Relaxed structures from a DFT study of these cases:
- an O vacancy with 2 N in place of 2 O beside it near the interface of amorphous Al2O3 on amorphous SiO2
- an O vacancy near the interface of amorphous Al2O3 on amorphous SiO2

They can include metastable forms and reference structures, such as a clean host or a free molecule. Learned potentials proposed many of the starting structures, and made any amorphous part.

A periodic cell (Al52N2O145Si35, charge +1, net moment 1 μB), relaxed in r2SCAN:
234
Lattice="11 0 0 0 11 0 0 0 24.3453" pbc="T T T"
Al 2.402 2.821 0.029
Al 5.393 1.069 0.055
O 0.833 2.022 0.196
O 3.885 8.966 0.205
Si 6.959 7.486 0.261
O 4.055 2.176 0.401
O 2.951 6.089 0.355
Si 8.733 5.245 0.458
Al 5.842 4.876 0.615
O 2.106 10.628 0.595
Al 0.391 0.392 0.826
Al 10.403 2.917 0.805
O 9.594 1.42 1.245
O 7.501 4.424 1.186
O 5.902 6.607 1.184
Al 9.738 7.8 1.178
O 7.972 8.374 1.218
O 1.7 8.14 1.52
Al 3.629 10.262 1.505
O 5.091 0.241 1.658
O 2.462 3.495 1.69
O 9.384 6.11 1.7
Al 2.261 6.48 1.881
Al 4.055 2.93 2.101
O 5.282 4.132 2.087
O 10.742 3.611 2.394
Al 8.465 1.293 2.585
O 10.38 8.534 2.582
O 0.424 10.884 2.555
O 1.068 5.596 2.834
Al 7.308 9.115 2.83
Al 1.11 9.232 2.819
O 7.441 10.867 2.79
Al 5.28 6.854 2.915
O 7.016 2.306 3.042
Al 7.01 4.173 3.027
Al 10.18 5.219 3.042
O 5.689 8.525 2.961
Al 1.402 3.746 3.08
O 2.931 9.946 3.08
Al 5.851 0.885 3.21
O 3.522 6.593 3.2
O 4.293 1.958 3.556
O 8.627 4.468 3.764
O 1.46 2.084 3.912
O 6.195 5.665 3.914
Al 0.202 0.895 3.96
O 9.503 1.442 4.024
O 8.235 8.339 4.073
O 2.704 4.115 4.265
Al 10.075 8.017 4.324
O 0.898 8.543 4.432
O 10.155 6.265 4.47
Al 3.744 10.295 4.583
O 5.435 10.826 4.625
Al 2.942 5.772 4.727
Al 3.006 2.364 4.87
O 2.897 0.543 5.524
Al 9.353 2.405 5.502
Al 9.067 5.211 5.479
O 3.446 8.822 5.547
O 0.171 10.928 5.467
O 10.742 3.463 5.596
O 4.288 5.699 5.814
Al 6.108 5.95 5.754
Al 7.84 8.192 5.827
Al 1.748 8.32 5.891
O 7.852 6.382 5.979
O 9.728 8.567 6.048
O 8.288 3.633 6.145
O 1.892 6.588 6.121
Al 6.315 0.015 6.179
O 7.768 10.017 6.203
O 5.98 7.73 6.339
Al 9.583 10.367 6.414
O 3.271 3.024 6.528
Al 1.545 0.138 6.556
O 6.367 1.644 6.589
O 9.416 1.184 6.777
Al 4.548 8.548 6.867
O 6.011 4.557 6.976
O 10.057 5.527 7.078
Al 6.984 3.12 7.165
Al 10.835 3.979 7.24
Al 4.262 4.444 7.178
O 1.597 9.479 7.282
O 5.269 10.088 7.317
O 1.22 1.42 7.716
Al 1.824 6.019 7.839
O 1.427 4.307 7.878
Al 2.437 2.818 8.171
O 10.099 10.369 8.192
Al 10.462 1.218 8.294
O 3.538 5.806 8.344
Al 9.817 6.605 8.415
O 10.099 2.991 8.543
O 3.667 8.318 8.483
O 4.149 3.357 8.722
O 8.553 7.888 8.789
O 7.365 2.891 8.891
N 0.637 7.001 8.896
Al 5.915 9.967 8.925
Al 2.034 9.046 8.978
O 7.466 10.73 9.002
Al 8.878 9.624 9.21
O 8.678 5.452 9.418
Al 4.501 6.904 9.405
Al 8.889 3.621 9.688
O 5.83 5.657 9.735
Al 7.392 6.674 9.742
O 5.214 0.361 9.794
Al 6.874 1.372 9.806
O 5.938 8.34 9.757
O 2.378 10.71 9.756
O 1.843 2.708 9.923
Al 4.876 4.068 10.12
O 10.878 0.911 10.195
Al 1.553 1.164 10.706
O 8.47 1.624 10.655
Al 0.663 7.048 10.719
Al 3.867 10.82 10.732
O 1.886 8.382 10.753
O 9.237 10.02 10.865
O 5.835 2.706 10.954
O 10.272 4.082 11.043
O 3.937 6.829 11.071
Si 9.58 0.538 11.165
Al 1.366 3.865 11.227
N 3.407 4.091 11.448
O 7.598 7.413 11.363
O 10.245 7.614 11.437
Al 6.154 8.684 11.645
O 4.194 9.306 11.599
Si 3.166 8.048 11.741
O 2.996 0.846 11.869
O 7.866 3.922 11.885
O 1.255 5.674 11.908
O 6.609 10.416 11.864
O 1.003 2.431 12.296
Si 8.956 7.36 12.326
Si 6.57 3.067 12.381
Si 9.361 4.379 12.391
O 10.013 0.833 12.697
O 9.164 5.861 12.933
Si 3.898 3.962 13.128
O 6.958 1.725 13.18
O 5.531 4.032 13.19
O 2.495 7.64 13.155
Si 6.421 0.175 13.287
O 6.018 8.201 13.309
Si 10.798 2.083 13.375
Si 1.86 6.163 13.438
Si 3.393 0.986 13.484
O 8.666 8.386 13.518
O 4.832 0.317 13.625
O 9.894 3.413 13.558
O 3.45 2.564 13.811
O 3.061 5.147 13.844
O 2.304 0.176 14.334
Si 7.228 8.678 14.257
O 0.701 6.2 14.536
O 7.137 10.316 14.454
O 0.287 1.69 14.839
Si 1.227 0.554 15.508
O 7.235 7.866 15.616
O 0.352 10.304 15.973
Si 0.109 6.36 16.073
O 9.812 5.426 16.34
O 10.652 7.886 16.325
O 2.043 1.16 16.732
O 1.281 5.922 17.073
Si 10.83 9.282 17.122
Si 6.944 7.774 17.191
O 5.506 7.085 17.412
O 8.287 1.075 17.607
O 7.048 9.324 17.724
O 1.63 3.462 17.798
Si 8.976 5.418 17.752
O 7.94 6.651 17.781
O 3.14 7.902 17.835
O 8.346 3.906 17.879
O 9.505 9.817 17.85
Si 1.939 1.929 18.142
Si 1.948 4.989 18.213
O 3.534 5.343 18.188
Si 8.092 10.518 18.192
Si 4.234 6.809 18.336
O 0.862 9.099 18.33
Si 8.152 2.435 18.559
O 3.353 1.818 18.917
Si 2.339 8.842 18.867
O 9.97 5.84 18.953
O 3.135 10.227 18.974
O 0.835 1.178 19.093
O 6.649 2.249 19.166
O 1.313 5.204 19.692
O 7.578 10.835 19.716
O 9.203 2.338 19.811
Si 3.52 0.506 19.865
O 4.606 7.046 19.901
Si 6.508 0.987 20.194
O 5.04 0.359 20.279
Si 10.842 5.574 20.291
O 2.29 8.092 20.297
Si 0.884 1.022 20.734
O 2.436 0.652 21.091
O 9.954 4.503 21.108
Si 3.578 7.494 21.09
Si 9.864 2.919 21.186
O 0.413 2.447 21.32
O 0.045 6.712 21.381
O 10.842 10.985 21.383
O 6.775 1.57 21.652
O 4.245 8.722 21.913
O 3.259 6.268 22.055
O 9.794 8.789 22.101
O 9.043 2.444 22.498
Si 10.947 7.751 22.592
Si 9.953 10.31 22.578
Si 7.831 1.418 22.847
O 1.406 8.408 22.838
O 8.482 10.943 22.774
O 2.478 3.999 23.154
O 5.109 10.832 23.248
Si 3.401 5.302 23.348
Si 4.898 9.264 23.26
O 4.966 4.863 23.519
O 6.254 8.42 23.546
O 7.861 6.315 23.903
O 10.663 10.301 24.036
O 10.451 7.265 24.056
O 6.995 1.709 24.202
O 9.791 4.243 24.219
Al 2.055 8.93 24.306

A periodic cell (Al52N2O145Si35, charge -1, net moment 1 μB), relaxed in r2SCAN:
234
Lattice="11 0 0 0 11 0 0 0 24.3453" pbc="T T T"
Al 2.434 2.848 0.039
Al 5.405 1.065 0.081
O 0.871 2.038 0.186
O 3.92 8.957 0.209
O 2.957 6.122 0.337
Si 6.981 7.498 0.263
O 4.086 2.199 0.407
Si 8.744 5.248 0.451
Al 5.849 4.892 0.619
O 2.15 10.623 0.593
Al 0.439 0.402 0.805
Al 10.428 2.922 0.79
O 9.607 1.428 1.208
O 7.507 4.428 1.162
O 5.922 6.618 1.179
Al 9.746 7.805 1.206
O 7.988 8.388 1.219
O 1.73 8.148 1.535
Al 3.663 10.242 1.531
O 5.104 0.244 1.671
O 2.485 3.515 1.695
O 9.397 6.111 1.687
Al 2.285 6.481 1.893
Al 4.072 2.948 2.123
O 5.293 4.155 2.09
O 10.769 3.608 2.372
O 0.459 10.905 2.533
Al 8.481 1.312 2.559
O 10.395 8.572 2.582
O 1.077 5.591 2.805
Al 7.316 9.139 2.841
Al 1.134 9.248 2.835
O 7.458 10.887 2.773
Al 5.303 6.867 2.927
O 5.694 8.545 2.918
O 7.028 2.322 3.019
Al 7.026 4.189 3.033
Al 10.201 5.213 3.03
Al 1.419 3.752 3.101
O 2.955 9.943 3.096
Al 5.87 0.898 3.237
O 3.55 6.583 3.2
O 4.323 1.967 3.559
O 8.648 4.466 3.734
O 1.493 2.091 3.913
O 6.231 5.685 3.908
Al 0.224 0.91 3.951
O 9.533 1.48 3.977
O 8.243 8.371 4.076
O 2.735 4.12 4.268
Al 10.089 8.048 4.332
O 10.152 6.302 4.409
O 0.926 8.54 4.43
Al 3.77 10.284 4.612
O 5.458 10.819 4.63
Al 2.997 5.768 4.765
Al 3.047 2.36 4.894
Al 9.363 2.47 5.445
O 0.179 10.928 5.428
O 2.904 0.537 5.514
O 10.733 3.576 5.466
Al 9.118 5.242 5.47
O 3.502 8.81 5.558
O 4.348 5.696 5.827
Al 6.152 5.971 5.775
Al 7.851 8.229 5.853
Al 1.793 8.314 5.89
O 7.896 6.414 5.96
O 9.74 8.586 6.046
O 8.313 3.685 6.132
O 1.947 6.581 6.081
Al 6.329 0.033 6.211
O 7.792 10.058 6.176
O 6.007 7.763 6.328
Al 9.595 10.414 6.399
O 6.404 1.691 6.465
O 3.4 3.003 6.525
Al 1.544 0.119 6.557
O 9.443 1.249 6.703
Al 4.575 8.573 6.931
O 6.074 4.58 6.975
O 10.181 5.616 6.979
Al 10.934 4.052 7.131
Al 7.014 3.122 7.152
Al 4.332 4.473 7.248
O 1.608 9.472 7.238
O 5.298 10.122 7.357
O 1.219 1.466 7.623
O 1.539 4.319 7.725
Al 1.86 6.047 7.843
Al 2.516 2.812 8.139
O 10.084 10.453 8.146
Al 9.853 6.797 8.239
Al 10.467 1.308 8.252
O 10.136 3.11 8.409
O 3.566 5.846 8.358
O 3.658 8.322 8.496
O 4.229 3.401 8.746
N 0.675 7.207 8.742
O 8.553 8.031 8.656
O 7.436 2.863 8.87
Al 1.89 8.87 8.981
Al 5.899 9.998 9.015
O 7.431 10.807 9.021
O 8.649 5.608 9.089
Al 8.871 9.717 9.195
Al 8.881 3.855 9.431
Al 4.558 6.919 9.428
Al 7.373 6.768 9.587
O 5.987 8.286 9.611
O 5.859 5.644 9.682
O 1.954 2.639 9.817
O 2.175 10.556 9.769
O 5.108 0.329 9.882
Al 6.847 1.435 9.922
O 10.754 1.051 10.108
Al 4.868 4.046 10.26
Al 0.691 6.709 10.634
Al 1.428 1.241 10.706
O 1.998 7.988 10.737
Al 3.673 10.746 10.708
O 9.339 10.003 10.838
O 8.293 1.472 10.898
O 5.93 2.724 11.029
O 9.599 4.041 10.999
Al 1.769 3.986 11.082
Si 9.554 0.545 11.176
O 4.424 7.078 11.23
O 10.233 7.44 11.227
O 7.589 7.318 11.274
N 3.547 4.117 11.544
Al 5.989 8.318 11.671
O 3.976 9.372 11.735
Si 3.201 7.968 11.835
O 2.807 0.772 11.855
O 6.477 10.067 11.879
O 0.965 2.576 12.076
O 1.173 5.576 12.101
Si 8.978 7.3 12.205
Si 9.12 4.351 12.493
O 10.182 0.839 12.644
Si 6.423 2.887 12.621
O 7.585 3.952 12.642
O 9.168 5.882 12.958
O 6.863 1.442 13.179
Si 3.728 3.81 13.182
O 2.603 7.463 13.239
Si 6.275 10.928 13.238
Si 10.884 2.184 13.252
O 6.04 7.893 13.371
O 8.677 8.365 13.388
Si 3.25 0.855 13.456
O 9.973 3.465 13.54
O 5.304 3.62 13.523
O 4.701 0.206 13.582
Si 1.833 6.047 13.55
O 3.138 2.404 13.833
O 2.9 4.939 14.052
Si 7.259 8.516 14.205
O 2.222 10.978 14.351
O 6.99 10.119 14.452
O 0.393 1.763 14.721
O 0.688 6.297 14.659
Si 1.177 0.563 15.449
O 7.413 7.783 15.627
O 0.184 10.434 16.019
Si 0.077 6.438 16.146
O 9.784 5.494 16.424
O 10.604 7.958 16.431
O 2.011 1.15 16.692
O 1.216 6.011 17.203
Si 6.969 7.772 17.161
Si 10.789 9.374 17.174
O 5.498 7.119 17.347
O 8.254 1.096 17.643
O 7.045 9.335 17.686
O 1.64 3.496 17.755
Si 8.957 5.46 17.825
O 3.14 7.938 17.803
O 8.348 3.934 17.943
O 7.891 6.666 17.902
O 9.494 9.854 18.002
Si 1.923 1.952 18.072
Si 1.93 5.01 18.234
O 3.516 5.383 18.206
Si 8.051 10.532 18.212
Si 4.238 6.845 18.29
O 0.9 9.226 18.326
Si 8.137 2.457 18.588
Si 2.361 8.88 18.843
O 3.329 1.833 18.872
O 0.81 1.233 19.047
O 9.948 5.869 19.039
O 3.217 10.229 18.978
O 6.633 2.294 19.203
O 1.3 5.138 19.734
O 7.489 10.842 19.724
Si 3.502 0.545 19.844
O 9.177 2.335 19.853
O 4.625 7.095 19.859
Si 6.481 1.032 20.224
Si 10.846 5.556 20.342
O 2.303 8.111 20.271
O 4.995 0.469 20.355
Si 0.853 1.045 20.677
O 2.394 0.659 21.047
Si 3.6 7.518 21.059
Si 9.856 2.916 21.216
O 9.933 4.501 21.161
O 10.794 0.005 21.299
O 0.41 2.456 21.315
O 0.096 6.675 21.445
O 6.8 1.598 21.68
O 4.267 8.733 21.905
O 3.296 6.283 22.026
O 9.847 8.79 22.076
O 9.075 2.41 22.543
Si 9.972 10.322 22.533
Si 10.989 7.763 22.61
O 1.452 8.415 22.844
O 8.481 10.91 22.755
Si 7.85 1.392 22.872
O 2.504 4.021 23.153
Si 3.419 5.332 23.337
Si 4.92 9.268 23.259
O 5.127 10.836 23.259
O 4.984 4.892 23.515
O 6.279 8.425 23.535
O 7.889 6.334 23.896
O 10.718 10.363 23.966
O 10.482 7.32 24.079
O 7.02 1.675 24.229
O 9.809 4.255 24.209
Al 2.094 8.922 24.32

A periodic cell (Al52N2O145Si35), relaxed in r2SCAN:
234
Lattice="11 0 0 0 11 0 0 0 24.3453" pbc="T T T"
Al 5.513 1.027 0.05
Al 2.225 8.852 0.005
Al 2.542 2.808 0.1
O 4.043 9.055 0.128
O 0.987 2.006 0.222
Si 7.136 7.417 0.219
O 4.143 2.07 0.411
Si 8.955 5.239 0.438
O 3.343 5.996 0.513
Al 6.069 4.853 0.654
Al 0.331 0.396 0.832
Al 10.628 2.974 0.846
O 1.756 10.324 0.762
Al 9.953 7.839 1.028
O 8.202 8.441 0.969
O 9.714 1.529 1.247
O 7.759 4.384 1.193
O 6.254 6.551 1.33
O 9.606 6.166 1.647
O 2.072 8.027 1.567
O 5.397 0.264 1.675
O 2.664 3.461 1.785
Al 4.516 9.724 1.754
O 5.522 3.958 2.023
Al 2.644 6.466 2.025
Al 4.242 2.821 2.104
O 10.684 8.699 2.298
O 0.01 3.71 2.4
O 5.859 8.728 2.357
Al 7.582 9.236 2.511
Al 1.428 9.487 2.502
Al 8.651 1.371 2.607
O 0.529 0.112 2.652
O 7.676 10.929 2.812
O 1.366 5.647 2.938
O 3.257 10.007 2.929
Al 7.231 4.134 2.993
Al 10.416 5.302 3.012
O 7.207 2.319 3.158
Al 1.676 3.868 3.187
Al 5.702 7.039 3.18
Al 6.032 0.92 3.271
O 3.911 6.685 3.346
O 4.434 1.931 3.619
O 8.527 8.331 3.639
O 8.847 4.551 3.739
O 6.355 5.462 3.911
Al 0.336 1.09 4.042
O 9.651 1.654 4.021
Al 10.38 8.198 4.048
O 1.566 2.324 4.137
O 1.129 8.742 4.226
O 3.076 4.236 4.425
O 10.326 6.44 4.378
Al 3.787 10.428 4.524
O 5.522 10.805 4.604
O 6.26 8.054 4.742
Al 3.369 5.881 4.909
Al 3.178 2.421 4.998
Al 8.033 8.268 5.346
Al 9.239 2.646 5.416
Al 9.289 5.378 5.433
O 3.552 8.875 5.363
O 0.199 0.089 5.508
O 2.893 0.53 5.501
O 10.548 3.818 5.624
Al 6.415 5.519 5.691
Al 1.887 8.399 5.723
O 9.851 8.731 5.724
Al 5.018 8.174 5.93
O 7.991 3.775 5.99
O 4.773 6.418 5.962
O 7.902 6.507 5.957
O 7.859 10.009 6.003
O 2.114 6.665 6.116
Al 6.352 10.849 6.199
Al 9.606 10.498 6.264
Al 1.564 0.208 6.598
O 6.311 1.442 6.727
O 9.326 1.383 6.661
O 3.239 2.789 6.671
O 5.736 4.323 6.825
O 10.217 5.794 7.08
O 5.47 9.461 7.099
Al 6.884 2.985 7.19
O 1.636 9.47 7.174
Al 10.861 4.169 7.286
O 1.115 1.461 7.773
Al 1.876 6.112 7.837
O 1.445 4.398 8.004
O 9.888 10.516 8.07
Al 10.315 1.359 8.223
Al 2.436 2.855 8.159
Al 4.88 4.832 8.247
Al 9.86 6.854 8.421
O 10.032 3.171 8.459
O 3.519 6.059 8.463
O 8.516 8.064 8.62
Al 5.417 9.753 8.835
O 7.266 3.277 8.855
Al 1.724 8.94 8.891
O 4.122 3.437 9.007
O 5.91 6.068 9.027
N 0.739 7.223 8.957
Al 8.62 9.775 9.052
O 7.014 10.574 9.069
O 3.542 8.743 9.179
O 8.729 5.72 9.285
Al 8.74 3.922 9.462
Al 4.484 7.139 9.533
Al 7.388 6.919 9.551
O 4.714 0.038 9.888
O 5.886 8.355 9.86
O 1.77 10.45 9.882
O 2.089 2.455 10.03
O 10.575 1.088 10.121
Al 6.445 0.61 10.512
Al 4.006 2.817 10.604
Al 1.272 0.989 10.744
O 9.153 9.964 10.694
Al 3.37 10.155 10.693
O 8.019 1.348 10.82
Al 0.663 6.947 10.867
O 9.564 3.906 11.026
Si 9.34 0.495 11.098
O 4.191 6.662 11.194
O 7.508 7.344 11.303
O 1.895 8.081 11.293
O 5.49 2.1 11.355
O 10.116 7.385 11.357
Al 1.556 3.695 11.472
Al 6.018 8.52 11.71
O 2.728 0.422 11.912
N 3.28 3.772 11.893
O 4.132 9.048 11.903
O 6.424 10.356 11.935
O 1.117 5.441 12.018
Si 3.268 7.654 12.046
O 0.75 2.291 12.196
O 7.309 3.802 12.346
Si 8.84 7.175 12.28
Si 8.881 4.171 12.451
O 9.871 0.657 12.627
Si 6.193 2.756 12.76
O 8.912 5.7 12.94
Si 10.574 1.938 13.323
O 6.04 7.999 13.371
Si 3.131 0.524 13.535
O 6.786 1.461 13.518
O 9.648 3.234 13.537
Si 3.53 3.515 13.506
O 2.788 7.04 13.458
O 8.658 8.244 13.476
Si 6.218 10.949 13.489
Si 1.727 5.825 13.629
O 5.142 3.515 13.734
O 4.625 10.98 13.781
O 3.039 2.051 14.025
O 2.521 4.566 14.266
Si 7.262 8.463 14.297
O 2.032 10.7 14.387
O 7.056 10.074 14.54
O 0.486 6.243 14.553
O 0.161 1.518 14.743
Si 1.038 0.382 15.495
O 7.356 7.684 15.677
Si 10.994 6.348 16.117
O 0.062 10.307 16.155
O 9.696 5.418 16.373
O 10.556 7.851 16.504
O 1.934 1.062 16.633
O 1.218 5.866 17.036
Si 6.931 7.696 17.227
Si 10.733 9.234 17.317
O 5.458 7.055 17.357
O 8.295 0.987 17.673
O 1.596 3.402 17.699
O 7.022 9.264 17.718
Si 8.918 5.372 17.807
O 8.318 3.85 17.884
O 7.852 6.578 17.941
O 3.091 7.814 17.85
Si 1.874 1.859 18.026
Si 1.921 4.919 18.139
O 3.512 5.264 18.105
O 9.45 9.7 18.165
Si 4.209 6.725 18.3
Si 8.029 10.45 18.288
O 0.876 9.086 18.43
Si 8.134 2.385 18.569
O 3.293 1.738 18.795
Si 2.367 8.786 18.903
O 0.766 1.149 19.001
O 9.97 5.784 18.961
O 3.218 10.146 18.956
O 6.608 2.229 19.119
O 1.328 5.129 19.639
Si 3.474 0.482 19.809
O 9.168 2.353 19.835
O 7.422 10.806 19.762
O 4.623 6.917 19.866
Si 6.435 1.037 20.218
Si 10.887 5.559 20.276
O 2.38 8.049 20.34
O 4.952 0.471 20.363
Si 0.823 1.005 20.641
O 2.36 0.6 20.999
O 10.006 4.522 21.148
Si 3.691 7.455 21.098
O 0.432 2.447 21.243
Si 9.884 2.934 21.186
O 10.751 0 21.268
O 0.164 6.753 21.287
O 6.767 1.721 21.62
O 4.403 8.732 21.815
O 9.88 8.785 22.072
O 3.44 6.307 22.182
O 9.096 2.432 22.502
Si 0.092 7.788 22.514
Si 9.884 10.338 22.491
O 8.375 10.926 22.549
Si 7.842 1.438 22.784
O 1.536 8.453 22.837
O 2.702 4.011 23.247
Si 5.073 9.237 23.169
O 5.407 10.778 23.209
Si 3.666 5.286 23.435
O 5.245 4.868 23.516
O 6.311 8.242 23.497
O 8.036 6.247 23.862
O 10.63 7.202 23.944
O 10.464 10.478 23.968
O 7.087 1.726 24.179
O 10.03 4.256 24.198

A periodic cell (Al52N2O145Si35, charge -2), relaxed in r2SCAN:
234
Lattice="11 0 0 0 11 0 0 0 24.3453" pbc="T T T"
Al 2.232 8.849 0.011
Al 5.495 1.026 0.081
Al 2.544 2.844 0.099
O 4.049 9.056 0.135
O 1.002 2.028 0.219
Si 7.144 7.428 0.196
O 4.136 2.087 0.406
Si 8.947 5.241 0.418
O 3.34 6.027 0.473
Al 6.052 4.867 0.628
O 1.752 10.319 0.749
Al 0.35 0.41 0.809
Al 10.625 2.97 0.84
O 8.198 8.456 0.952
O 7.74 4.38 1.135
Al 9.938 7.838 1.057
O 9.71 1.52 1.214
O 6.26 6.553 1.288
O 9.598 6.162 1.624
O 2.056 8.017 1.558
O 5.368 0.256 1.683
O 2.668 3.495 1.778
Al 4.513 9.71 1.766
O 5.511 3.968 1.988
Al 2.64 6.457 2.011
Al 4.234 2.838 2.111
O 5.854 8.707 2.329
O 10.674 8.72 2.301
O 0.016 3.697 2.384
Al 7.565 9.225 2.517
Al 1.418 9.482 2.511
O 0.534 0.123 2.625
Al 8.631 1.36 2.566
O 7.659 10.92 2.787
O 1.359 5.636 2.905
O 3.239 9.975 2.912
Al 7.225 4.129 2.96
Al 10.414 5.286 2.987
O 7.186 2.312 3.104
Al 1.674 3.864 3.199
Al 5.696 7.027 3.191
Al 6.009 0.918 3.283
O 3.91 6.652 3.313
O 4.434 1.939 3.605
O 8.52 8.299 3.607
O 8.837 4.552 3.662
O 6.351 5.446 3.873
Al 0.316 1.086 4.029
O 9.631 1.654 3.967
O 1.558 2.314 4.117
Al 10.38 8.187 4.054
O 1.126 8.723 4.227
O 10.321 6.427 4.334
O 3.063 4.212 4.436
Al 3.762 10.365 4.52
O 5.487 10.769 4.566
O 6.247 8.054 4.702
Al 3.374 5.863 4.909
Al 3.171 2.369 4.998
Al 8.02 8.242 5.322
O 3.547 8.814 5.332
O 2.815 0.473 5.411
Al 9.187 2.632 5.37
Al 9.288 5.359 5.397
O 0.149 0.054 5.457
O 10.507 3.787 5.538
Al 6.438 5.441 5.666
Al 1.879 8.372 5.745
O 9.826 8.703 5.705
O 7.917 3.788 5.881
O 4.802 6.388 5.91
O 7.891 6.486 5.897
Al 5.019 8.138 5.92
O 7.836 9.992 5.919
O 2.131 6.631 6.064
Al 9.566 10.492 6.229
Al 6.332 10.816 6.175
Al 1.518 0.177 6.568
O 6.316 1.445 6.559
O 9.267 1.376 6.596
O 3.343 2.606 6.675
O 5.683 4.287 6.782
O 10.194 5.734 6.985
O 5.453 9.448 7.049
Al 6.841 2.962 7.125
Al 10.898 4.125 7.206
O 1.644 9.474 7.16
O 1.041 1.465 7.66
O 1.527 4.322 7.782
Al 1.881 6.063 7.808
O 9.822 10.522 8.01
Al 2.508 2.78 8.148
Al 10.282 1.359 8.174
Al 4.888 4.83 8.238
Al 9.863 6.87 8.285
O 10.013 3.172 8.367
O 3.528 6.062 8.435
O 8.493 8.071 8.497
N 0.698 7.242 8.73
O 7.268 3.265 8.757
Al 5.329 9.709 8.807
O 5.934 6.075 8.932
Al 1.726 8.867 8.91
O 4.12 3.511 9.034
Al 8.553 9.77 8.987
O 6.944 10.577 8.975
O 3.58 8.705 9.064
O 8.727 5.732 9.152
Al 8.728 3.947 9.361
Al 7.405 6.931 9.469
Al 4.508 7.139 9.479
O 2.372 2.069 9.838
O 5.923 8.339 9.78
O 4.668 10.978 9.875
O 10.541 1.074 10.03
O 1.711 10.328 9.969
Al 6.367 0.544 10.486
Al 3.837 2.846 10.619
Al 0.656 6.509 10.585
O 9.119 9.931 10.616
Al 1.249 1.039 10.73
O 7.952 1.272 10.788
Al 3.322 10.217 10.756
Si 9.314 0.464 11.017
O 9.378 3.859 10.962
O 1.968 7.629 11.03
O 4.515 6.794 11.239
O 7.537 7.293 11.224
O 5.379 2.064 11.303
O 10.196 7.224 11.258
Al 1.314 4.175 11.591
Al 5.904 8.292 11.658
N 3.106 3.808 11.937
O 3.952 9.025 11.911
O 6.318 10.245 11.879
O 2.656 0.422 11.975
O 0.693 2.384 12.028
Si 3.25 7.534 11.986
Si 8.9 7.109 12.174
O 7.187 3.789 12.326
Si 8.762 4.136 12.399
O 9.915 0.624 12.519
Si 6.121 2.678 12.688
O 8.839 5.66 12.903
O 0.848 5.14 13.002
Si 10.564 1.97 13.165
O 6.76 1.374 13.405
O 2.854 6.965 13.423
O 6.063 7.91 13.353
O 8.7 8.193 13.379
Si 6.169 10.869 13.411
O 9.516 3.153 13.453
Si 3.482 3.515 13.537
Si 3.089 0.524 13.571
O 5.095 3.38 13.705
O 4.588 10.965 13.795
Si 1.877 5.794 14.027
O 2.952 2.046 14.059
Si 7.312 8.415 14.209
O 7.05 10.018 14.459
O 2.018 10.696 14.48
O 0.132 1.544 14.611
O 2.876 4.624 14.582
O 0.998 6.543 15.154
Si 0.971 0.469 15.459
O 7.435 7.698 15.644
O 10.978 10.443 16.208
Si 0.156 6.538 16.497
O 1.814 1.229 16.601
O 9.933 5.472 16.557
O 10.495 7.981 16.797
Si 7.058 7.713 17.198
O 5.593 7.045 17.4
Si 10.761 9.429 17.442
O 1.636 3.572 17.74
O 1.191 6.178 17.678
O 7.173 9.28 17.715
O 8.301 1.058 17.755
O 3.256 7.917 17.814
O 8.355 3.887 17.89
Si 9.017 5.386 17.895
Si 1.818 1.995 17.994
O 7.991 6.629 17.956
O 3.56 5.355 18.318
Si 4.32 6.804 18.337
Si 1.973 4.997 18.424
O 1.046 9.34 18.407
O 9.544 9.89 18.398
Si 8.054 10.518 18.364
Si 8.146 2.46 18.628
O 3.232 1.778 18.757
Si 2.496 8.866 18.865
O 0.687 1.317 18.968
O 3.434 10.167 19.003
O 6.615 2.34 19.177
O 9.954 5.663 19.177
Si 3.459 0.557 19.797
O 7.301 10.864 19.777
O 9.145 2.456 19.928
O 1.364 4.943 19.935
O 4.739 7.054 19.898
Si 6.4 1.148 20.264
O 2.418 8.054 20.27
O 4.879 0.726 20.468
Si 10.914 5.485 20.46
Si 0.752 1.034 20.581
O 2.273 0.569 20.916
O 10.64 0.022 21.131
Si 3.718 7.51 21.088
O 0.418 2.425 21.319
Si 9.88 2.936 21.309
O 10.024 4.52 21.402
O 0.209 6.76 21.353
O 6.804 1.779 21.674
O 4.371 8.797 21.832
O 3.463 6.332 22.14
O 9.911 8.803 22.054
Si 9.875 10.367 22.426
Si 0.128 7.835 22.536
O 8.337 10.881 22.547
O 9.124 2.36 22.611
Si 7.84 1.396 22.842
O 1.582 8.488 22.813
O 2.705 4.033 23.226
Si 5.073 9.258 23.182
O 5.409 10.797 23.219
Si 3.668 5.311 23.402
O 5.244 4.884 23.48
O 6.312 8.25 23.47
O 8.067 6.276 23.831
O 10.527 10.589 23.852
O 10.674 7.283 23.975
O 7.091 1.678 24.236
O 10.041 4.267 24.201
